At the rev-vdW-DF2 level, Si2H6 adsorbed at 13.4 Si nm⁻² precoverage on the Ni-terminated δ-Ni2Si(100) surface (axes b<a<c) (surface cell area 1.05 nm²) shows a longest Si-H bond length within the adsorbate of 1.50 Å and a Si-Si bond length within the adsorbate of 2.35 Å.

At the rev-vdW-DF2 level, dissociation of H from adsorbed BH2OC(CF3)(CHC(CF3)(O)), leaving BHOC(CF3)(CHC(CF3)(O))* with H* also adsorbed, at Rh(100) (remark: this method missed its lab check; a lower, chelated state may have been missed) shows an activation barrier from the adsorbed reactant of 0.01 eV.

At the r2SCAN+rVV10 level, the band of the O-H stretch of weakly hydrogen-bonded OH bonded to Si (2 modes per cell) at the reacting site before the step B-O-H* + HfCl4 → B-O-HfCl3* + HCl (earlier: BCl3 binds at O-H and loses Cl as HCl, then H2O replaces the grafted group's Cl with OH, releasing HCl (twice)) on alpha-cristobalite SiO2 (101) surface carrying 4.9 × 10¹⁴ single silanols/cm² (cell area 1.6 nm²) shows a mean length of the stretching bonds of 0.965 Å, a Cartesian force constant between the bond's two atoms (along the bond) of 48.5 eV/Å² and a hydrogen-bond length from H to O of 2.45 Å.

At the r2SCAN+rVV10//rev-vdW-DF2 level, the reaction CH3C(CH2)NC(CH2)NCH(CH2)CH2* → CH2CH(CH2)NC(CH2)NC(CH2)CH2* + H* on Ni/Si-terminated NiSi(010) (axes b < a < c) (remark: the same calculation in rev-vdW-DF2 missed its lab check) shows an activation barrier from the adsorbed reactant of 0.68 eV.

According to PBEsol on rescaled r2SCAN geometries, He trapped at a vacancy of Ru in RuO2 in P42/mnm (remark: not checked against measurements; run without spin, though r2SCAN would give the crystal moments) has a log10 of the vacancies per host atom needed to trap half of the He (100 °C) of -20.9, a log10 of the vacancies per host atom needed to trap half of the He (400 °C) of -11.8 and a log10 of the vacancies per host atom needed to trap half of the He (800 °C) of -7.6.

According to HSE06, B on Si's site with added H near the interface of nitrided SiO2 on the polar faces of 4H-SiC (3.7 Å deep on the 4H-SiC side of interface 1, nitrided SiO2/Si-face 4H-SiC(0001)) (remark: one site in one model) has a net spin moment (charge state 0) of 0.00 μB.

At the HSE06 level, a pair made of an Y-on-Al substitution and a Zn-on-Al substitution (Y_Al–Zn_Al) in AlN (charge 0, spin 1/2, about Cs symmetry, nucleus: Zn with 4 N at 1.97 to 2.07 Å, part of the defect, 2.07 Å from the atom with the most spin) (remark: the isotropic part lacks core polarization) shows an isotropic ⁶⁷Zn hyperfine coupling a of -35.2 MHz and an axial ⁶⁷Zn hyperfine coupling b (A∥ = a + 2b) of 4.94 MHz.

According to r2SCAN+rVV10//rev-vdW-DF2, the reaction Ru(Me-amd)2(CO)2* → Ru(Me-amd)(CO)2* + Me-amd* on Al-terminated RuAl(100) precovered with 13.6 H per nm² (1.61 nm² cell, Me-amd: N,N'-dimethylacetamidinate) (remark: the same calculation in rev-vdW-DF2 missed its lab check on clean surfaces' barriers; the barrier may be far too high, as the path may not begin at the reactant's lowest pose; the clean surface was searched harder than the layer; DFT didn't follow the whole path; the clean surface's value is doubtful; it binds differently on the clean surface) has an energy of the transition state less that on the clean surface, both relative to the gas of -1.31 eV.

According to r2SCAN+rVV10 on rev-vdW-DF2 geometries, an ordered monolayer of the thiol C6HF5S (R-SH → RS* + ½ H2, R = pentafluorophenyl) on bare Ru(0001) (3.97 molecules per nm², 2 per cell) (remark: this kind of calculation missed its lab check; such changes were mostly too negative) has a change in work function on coating of -0.18 eV.

At the r2SCAN+rVV10 level, the etch step (*N)2(*NH)SiF + H2O(g) → (*N)2SiF(OH)···*NH2 (H2O adding across the Si-N back bond (to *NH)) on a-Si3N4 with coverages of 4.3 nm⁻² for F and 4.3 nm⁻² for NH (at the Si initially bonded to F (1.59 Å) and three N (1.69, 1.80 and 1.84 Å), 1.16 nm² cell) (remark: this method missed its lab check on barriers; its edge-sharing tetrahedra may be unusually reactive; one patch of a glass that a learned potential made; one site of one small amorphous model; the surface is metastable, as it has a lower form) shows an activation barrier (from the adsorbed state) of 1.91 eV and a transition-state energy (relative to the separated reactants) of 1.28 eV.

At the HSE06 level, an N vacancy plus O close to the interface between Si3N4 and a polar face of Al0.25Ga0.75N (interface 1: metal-face Al0.25Ga0.75N(0001)/Si3N4, 3.9 Å into Al0.25Ga0.75N) (remark: one site in one model) shows a net spin moment (charge state +1) of 0.00 μB, a length of the O atom's shortest bond, to Ga (charge state +1) of 2.011 Å and an intrinsic atomic orbital (IAO) charge of the O atom (charge state +1) of -0.70 e.

At the r2SCAN+rVV10 level, the reaction Zr* + 4 F* + 2 NH3(g) → Zr vacancy + ZrF2(NH2)2(g) + 2 HF(g) at a top Zr atom (originally bonded to 6 F; already out on the surface, 6.4 Å from its lattice site) on fluorinated monoclinic ZrO2(-111) surface at a F coverage of 18.0 nm⁻² (surface: rebuilt, cell area: 1.33 nm²) (remark: this method missed its lab check on which materials etch; the surface has many rebuilt forms, and lower ones may exist; the surface is metastable, as it has a lower form) shows an overall reaction energy per atom removed of 5.08 eV.

According to LAK on r2SCAN geometries, a Zn atom (bonded to 4 O at 1.94 to 2.07 Å) in amorphous In-Ga-Zn oxide (In:Ga:Zn = 5:1:6) (defect-free, quenched sample 7) (remark: such values missed their lab check; a learned potential made the glass) has a quadrupole coupling C_Q of ⁶⁷Zn of 27.6 MHz.

According to PBEsol, fcc Al symmetric tilt Σ5 (310)/[001] GB with Ni solute (areal solute density 1/1.01 nm⁻²) (remark: the same calculation in r2SCAN missed its lab check; may depend on the cell's size) has a segregation energy from a substitutional site in bulk Al (negative if bound) (most stable site) of -0.97 eV.

According to HSE06 on r2SCAN geometries, an O atom (bonded to 2 Ga and 1 Zn; 3.21 Å from the defect) at an O vacancy with one H 2.1 Å away (charge -1; as H on metal; the missing O was bonded to 3 Ga; the metals nearest to the vacant site are Ga at 1.5 Å, Ga at 1.6 Å, Ga at 2.1 Å, Ga at 3.2 Å and Zn at 3.3 Å) in amorphous Ga-Zn oxide (Ga:Zn = 5:1) (remark: such values missed their lab check; a learned potential made the glass; metals trap two of the electrons) has a quadrupole coupling C_Q of ¹⁷O of -5.26 MHz.

At the BEEF-vdW on rev-vdW-DF2 geometries level, an ordered monolayer of the phosphonic acid C7H9O3P (R-PO(OH)2 → RPO3H* + H*, R = benzyl, H* on a surface anion) on bare α-Al2O3(0001) (3.41 molecules per nm², 2 per cell) (remark: not checked against measurements; protons moved, so the layer isn't quite the equation's product; includes a rearrangement of the surface) shows a reaction energy per molecule (from the uncoated surface and the gas, negative if favourable) of -3.56 eV.